## MgSr3Ba4Si4 [Pm]
r2SCAN meta-GGA results
ΔE_f: -0.4 eV/atom

## GaAl2N2As [P3m1]
AM05 results
remark: doubtful: it includes the strain energy of another functional's geometry
ΔE_f: -0.6 eV/atom

## AuCuSb2O2Se2 [P-4m2]
r2SCAN meta-GGA results
ΔE_f: -0.6 eV/atom

## Te2As2Se [R-3m]
PET-MAD-S 1.6+D3(BJ) (machine-learned potential) results
ΔE_f: -0.1 eV/atom

## IrKCs2O6 [Fm-3m]
DFT-LDA results
remark: doubtful: it includes the strain energy of another functional's geometry
ΔE_f: -1.3 eV/atom

## KNaNb2O6 [Cm]
WC results
remark: doubtful: it includes the strain energy of another functional's geometry
ΔE_f: -2.6 eV/atom

## NiMnFe8 [P3m1]
r2SCAN meta-GGA results
ΔE_f: 0.1 eV/atom

## ordered Sn3Al0.5Ga0.5N [Amm2]
DFT (PBEsol) results
ΔE_f: 0.3 eV/atom

## Zn3Fe2Ce [P6/mmm]
DFT (PBEsol) results
remark: doubtful
ΔE_f: -0.1 eV/atom

## PdUAs2 [P4/nmm]
SCAN+rVV10 results
remark: doubtful: it includes the strain energy of another functional's geometry
ΔE_f: -0.6 eV/atom

## ZrY2C3 [P-3m1]
MACE-MPA-0 (machine-learned potential) results
ΔE_f: -0.3 eV/atom

## ordered BeGeP1.5Sb0.5 [C2]
PET-MAD-S 1.6 (machine-learned potential) results
ΔE_f: -0.2 eV/atom

## Ni4Ta3 [I4/mmm]
r2SCAN meta-GGA results
ΔE_f: -0.3 eV/atom

## Al2Se5 [C2/m]
PET-MAD-S 1.6+D3(BJ) (machine-learned potential) results
ΔE_f: -0.7 eV/atom

## IrTa2Ge2 [P4/mbm]
vdW-DF-cx results
remark: doubtful: it includes the strain energy of another functional's geometry
ΔE_f: -0.2 eV/atom

## U2Pd2Sn [P4/mbm]
r2SCAN meta-GGA results
remark: doubtful: it includes the strain energy of another functional's geometry
ΔE_f: -0.5 eV/atom